Calculated properties

Crystal  Space group  Method  Theoretical band-gap energy [eV]
Rb2Cu2TeSe  Amm2  HSE06  2.48
ZnMoF6  R-3  GW (G0W0@HSE06)  4.41